V4SiS8 in F-43m, #216 | PBEsol | E_f -0.99 eV/atom